| Formula | Space group | Case | Functional | Surface energy per unit area [J m⁻²] |
|---|---|---|---|---|
| InRhU(10-10) | P-62m, no. 189 | 6.2-Å-thick slab | PBEsol | 1.6 |
| Nb4GeC2Sb | P-6m2 | (11-20) surface, 4.9 Å film | PET-OMAD-S (machine-learned potential) | 2.2 |
| ordered Cs<sub>0.5</sub>Na<sub>2.5</sub>Bi(11-20) | P3m1, no. 156 | 10.9-Å-thick slab | SevenNet-l3i5 (machine-learned potential) | 0.2 |
| ZnBeMgTe<sub>3</sub>(11-20) | P3m1, no. 156 | 4.2-Å-thick slab | r2SCAN | 0.3 |